At the rev-vdW-DF2 level, the reaction CH3C(CH2)(CH3)NH2* → CH3C(CH2)2NH2* + H* on Pt(111) (remark: this method missed its lab check) shows an E_a from the adsorbed reactant of 0.68 eV.
At the RPBE//rev-vdW-DF2 level, MoO₂Cl₂(ads) → MoO₂Cl(ads) + Cl(ads) on Mo(321) at a CO precoverage of 7.2 nm⁻² (A = 1.11 nm²) (remark: the layer rearranges into a higher form than its reference, and a lower one may exist; it may split as it lands; the barrier may be too high, as the path starts above the reactants' lowest state; the surface itself rearranges) shows an E_a from the adsorbed reactant of 1.06 eV.
According to ωB97M-V/SMD//B3LYP-D4, the Si–N scission of a water-solvated silicon nitride cluster (Si(OH)F₂-NHSiH₃) by H₃PO₄ in combination with the H₃O⁺ cation (associative route in 1 M pre-associated etchant with 3 extra explicit solvent waters) (remark: this method missed its lab check; ωB97M-V's Si-N barriers are far below those from measured etch rates) has an effective activation Gibbs energy at 25 °C (maximum rise above the lowest preceding minimum, reactants included) of 51.3 kJ/mol and a log10 of the reaction rate per bond in 1/s from the Eyring equation at 25 °C with the preassociated etchant complex at 1 M of 3.8.
According to ωB97M-V//r²SCAN+rVV10, the reaction Al* + F* + CH3SH(g) → Al(SCH3)* + HF(g) at a top Al atom (originally bonded to 3 O and 3 F) on (0001) surface of fluorinated α-Al₂O₃, 15.3 F atoms/nm² (cell area 1.37 nm²) (remark: not checked against measurements) has a reaction energy for uptake of the ligand of 1.58 eV.
According to LAK on r²SCAN geometries, La-substituted R3m InGaZnO₄ (Zn-site fraction 6.25%, dopant density 7.7×10²⁰ cm⁻³) (Ga and Zn on separate crystal planes, periodically arranged neutral dopants, cell fixed to the undoped r2SCAN one, spin-orbit interaction omitted) (remark: not checked against measurements) has a doping-induced valence band edge shift (aligned at the host cores) of -0.082 eV, a spectral weight P_Km(k) of the valence band edge state of 86 %, a La contribution to the valence band maximum of 0.1 %, a CBM energy of the doped crystal relative to the pristine CBM, after alignment at the host cores of 0.032 eV, a fraction of spectral weight preserved at the conduction band edge of 96 % and a La character of the CBM of 0.4 %.
According to r²SCAN, Hf migration by the vacancy mechanism in TaSi2 [P6222] (on Ta's site, paired with a vacancy of Ta) (remark: this method missed its lab check; an upper bound) has an activation energy of diffusion at a fixed vacancy concentration of 5.71 eV.
According to r²SCAN-D4/SMD//B3LYP-D4, rupture of the silicon–carbon bond of the low-k organosilicate model compound Si(OH)F₂-CH₃ by the combined action of HF and H₃O⁺ in an aqueous medium (associative route in 1 M pre-associated etchant with 3 extra explicit solvent waters) (remark: this method missed its lab check) has a Gibbs energy change ΔG for forming the prereaction complex from the separated reactants at 25 °C of 24.9 kJ/mol, a first transition-state free energy with respect to infinitely separated reactants (silicon–fluorine bond formation and hydrogen transfer, 25 °C) of 50.3 kJ/mol, a G(adduct intermediate) − G(separated reactants) at 25 °C of 41.9 kJ/mol, a relative free energy of the second TS (reference: separated reactants), Si–O bond forming and Si–C bond breaking with transfer of H, 25 °C of 135.8 kJ/mol and a ΔG of the product complex vs. separated reactants (25 °C) of -67.1 kJ/mol.
According to r²SCAN, Hf on Si's site near the interface of pseudomorphic Si0.75Ge0.25 on Si(001) (2.0 Å into Si from interface 1, 4-fold Si-coordinated site) (remark: one site in one model; shallow levels aren't counted) has a stable charge state across the Si₀.₇₅Ge₀.₂₅ band gap of 0.00 e.
At the ωB97M-V/SMD//B3LYP-D4 level, the first transition state in the aqueous oxidation of the Ge-Ge bond of Ge(GeH3)(OH)2-GeH3 (a cluster model of germanium) by peracetic acid (3 further explicit waters, etchant at 1 mol/L, multistep oxidation; at this point: Ge-O forms and H transfer) shows a Wiberg bond index (WBI) for the Ge-Ge bond to the departing group of 0.94, a partial charge on the central Ge from IAO population analysis of 0.87 e, an IAO charge on the leaving Ge of 0.32 e and a Wiberg bond index of the forming Ge–O bond of 0.12.
At the DD-PBE0 on HSE06 geometries level, interstitial Rh in beta-Si3N4 [P63/m] (charge +2, spin 1/2, about Ci symmetry, nucleus: Si with 4 N at 1.72 to 1.76 Å, 3.5 Å from the atom with the most spin, mean of 2 alike) (remark: the isotropic part lacks core polarization) shows a ²⁹Si isotropic hyperfine coupling constant of 3.54 MHz and a ²⁹Si anisotropic HFCC A_aniso (A∥ = A_iso + 2A_aniso) of -0.34 MHz.
At the HSE level, Al on C's site next to Mg on C's site in C [Fd-3m] (charge +1, spin 1, about C3v symmetry, nucleus: C with 4 C at 1.53 to 1.55 Å, 2.38 Å from the atom with the most spin, mean of 3 alike) shows a ¹³C hyperfine A-tensor eigenvalue closest to zero of 8.97 MHz, a middle principal component of the carbon-13 HFC tensor (ordered by magnitude) of 9.11 MHz, a ¹³C hyperfine tensor eigenvalue with the largest absolute value of 15.6 MHz and a core-polarization contribution to the ¹³C isotropic hyperfine coupling constant of -2.11 MHz.
According to r²SCAN+rVV10, the etch step (*O)3SiF + HF(g) + iPrOH(g) → (*O)2SiF2 + *OH + CH3(CH(CH3)(OH))(g) (HF breaking the Si-O back bond, with iPrOH as the proton's relay) on a-SiO₂ surface with OH coverage of 4.1 nm⁻² (attack on the 1.61 Å bond of the Si with pre-reaction bonds to F (1.58 Å) and O (1.60, 1.61, 1.63 Å), in a cell of 1.45 nm²) (remark: not checked against measurements; one patch of a glass that a learned potential made; one site of one small amorphous model; the reference surface relaxed to a lower form; the surface is metastable, as it has a lower form) has a co-adsorption energy of the two reactant molecules (negative if bound) of -1.54 eV.
According to PBEsol on r²SCAN geometries, Au solute in NbN [P6̄m2] (element-rich limits at μ_i = μ_i(pure element) or where a vacancy formation energy reaches zero, other compounds neglected) (remark: the same calculation in r2SCAN missed its lab check) has an equilibrium activation energy Q for diffusion via Nb vacancies in the Nb-rich limit, measured from its lowest-energy site of 5.89 eV and an activation energy for Nb-vacancy-mediated diffusion at equilibrium under N-rich conditions, referenced to the most stable site of 3.22 eV.
At the r²SCAN level, a Zn atom (bonded to 4 O; 2.82 Å from the defect) at interstitial H (charge +1; as a hydroxyl; nearest metals In at 2.6 Å, In at 2.6 Å, In at 2.6 Å, In at 2.7 Å and Zn at 2.8 Å) in In-Zn-O in the amorphous phase (In:Zn at. ratio 2:1) (remark: not checked against measurements; a learned potential made the glass; includes a lasting rearrangement of the glass; without the cell's charged background, about 0.2 eV higher per unit of positive charge; with the core hole its sign may differ) shows an initial-state Zn 1s core-level binding energy shift relative to the Zn average in the defect-free film of 0.15 eV and a Zn 1s binding energy shift without final-state effects, relative to the same atom in the absence of the defect of 0.28 eV.
According to LC-ωPBE-D3(BJ)/SMD//B3LYP-D4, the aqueous cleavage of the Si-H bond of SiH(NH2)2-H (a cluster model of hydrogen-rich nitride or polysilazane) by F⁻ (with 3 extra explicit water molecules and 1 M etchant, via an associative route) (remark: this method missed its lab check; the change with temperature is unreliable) has a log10 k (Eyring, per bond, k in s⁻¹, 80 °C, 1 M etchant) of -1.6.
At the r²SCAN+rVV10 level, the reaction Si-O + CH3OH → Si-OCH3 + H-O of one molecule with one Si-O bond in Si₂₈B₆P₄O₇₅ glass (a borophosphosilicate with Si, B and P in the atomic proportions 14:3:2) (before reaction, molecule next to a 1.6 Å scissile bond chosen as representative, where the attacked silicon has 4 O ligands and the leaving oxygen binds 2 Si at 138° to the bond) (remark: the glass is a bond-switching model) shows an atoms-in-molecules (AIM) charge on the Si undergoing attack of 3.26 e, a net atomic charge of the leaving O from Bader analysis of -1.63 e, an atoms-in-molecules (AIM) net charge of the molecule's oxygen of -1.20 e and a Bader charge q(H) of the transferred atom of 0.64 e.